First-principles data

| compound | symmetry | system | method | remark | result | measured |
|---|---|---|---|---|---|---|
| BiScS2 | C2/c | - | r2SCAN+rVV10 | - | theoretical density 5.40 g cm⁻³; energy above the convex hull of competing phases 41 meV atom⁻¹; cohesive energy per atom 4.65 eV/atom; density of states at the Fermi energy 0.12 per eV per atom | - |
| Be3Ga2Si6O18 | C222 | - | r2SCAN | - | average volume per atom 12.9 Å3/atom | - |
| tolovkite (IrSbS) | P213 | - | r2SCAN+rVV10 | - | theoretical density 10.35 g cm⁻³; energy above the convex hull of competing phases -118 meV atom⁻¹; cohesive energy per atom 5.05 eV/atom | density = 10.5 g/cm³ (tolovkite) |
| In(IO3)3 | R-3 | no spin | r2SCAN | - | ΔE_f -0.60 eV/atom | - |
| SrPtO3 | R-3 | - | HSE06 | - | computed direct band gap 3.06 eV | - |
| Ge5Sb2Te5 | P3m1 | - | r2SCAN | - | average volume per atom 28.9 Å3/atom | - |
| Zr15WO9N16 | P1 | - | r2SCAN | - | ΔE_f -2.34 eV/atom | - |
| CaScMg7Sn | Cmcm | - | r2SCAN | - | ΔE_f -0.19 eV/atom | - |
| Mg2Al2O5 | Pmma | - | HSE06 | - | net magnetic moment μ 0.00 Bohr magnetons per atom | - |
| GeSi7 | P63mc | - | r2SCAN | - | theoretical density 2.74 g cm⁻³; energy above the convex hull of competing phases 16 meV atom⁻¹; cohesive energy per atom 4.55 eV/atom | - |
| Li2SiS3 | Cmc21 | - | r2SCAN+rVV10 | - | average volume per atom 19.3 Å3/atom | - |
| C40 TaSi2 | P6222 | (11-21) surface, slab: large | r2SCAN | - | r²SCAN adsorption energy of H -0.33 eV; r²SCAN adsorption energy of S -2.02 eV; r2SCAN-calculated ΔΔE_ads(H − S) 1.69 eV | - |
| Zn2NiFe3O8 | C2/m | - | r2SCAN+U | - | computed VBM–CBM gap 0.37 eV | - |
| Hf6O11(CO3) | P-1 | - | r2SCAN | - | G-modulus 68 GPa; E-modulus 170 GPa | - |
| Li2Sc2W3TeO16 | P2 | - | r2SCAN | - | ΔE_f -2.48 eV/atom | - |
| Zr6Pd2Au | I4/mmm | - | r2SCAN | - | G-modulus 49 GPa; E-modulus 131 GPa | - |
| MgSc5Nb6O24 | P1 | - | r2SCAN | - | K_0 165 GPa | - |
| Th3HfO8 | Pm-3m | - | r2SCAN | - | average volume per atom 13.7 Å3/atom | - |
| Cd2Sn2As3P | C2 | - | r2SCAN+rVV10 | - | net magnetic moment μ 0.00 Bohr magnetons per atom | - |
| CaMg4S5 | R3m | - | HSE06+D3 | - | ΔE_f -1.83 eV/atom | - |
| Zn8B12O25 | P-43m | - | PBEsol | - | K_0 159 GPa | - |
| Ca3SbN | Pm-3m | (100) surface | r2SCAN | may be polar | surface energy γ 1.04 J/m² | - |
| Ag31Pb2Cu16O4(PO4)15 | P1 | - | r2SCAN | - | computed VBM–CBM gap 0.44 eV | - |
| Lu9V6C14 | C2/m | - | r2SCAN | - | K_0 176 GPa | - |
| (0001)-oriented KNa3Li2Sb2 surface | R-3m | - | r2SCAN+rVV10 | perhaps lowered by a distortion | surface energy γ 0.40 J/m² | - |
| spinel HgAl2S4 | - | - | r2SCAN | - | K_0 88 GPa | - |
| (11-2)-oriented MgGaF5 surface | C2/c | - | r2SCAN | - | CO adsorption energy with the functional used in this calculation -0.48 eV | - |
| GeSiO4 | Cmmm | - | r2SCAN | - | ΔE_f -2.33 eV/atom | - |
| LiScZr11O23 | P1 | - | r2SCAN | - | theoretical density 5.55 g cm⁻³; energy above the convex hull of competing phases 54 meV atom⁻¹; cohesive energy per atom 7.30 eV/atom | - |
| Mg7FeSi4O16 | P-1 | - | r2SCAN+U | - | theoretical density 3.38 g cm⁻³; energy above the convex hull of competing phases 1 meV atom⁻¹ | - |
| La3Ti2N6 | I4/mmm | - | r2SCAN | - | G-modulus 78 GPa; E-modulus 201 GPa | - |
| TlZnScSe3 | R3m | elements: metals | HSE06 | - | lowest E_f (antisite pair) 1.45 eV | - |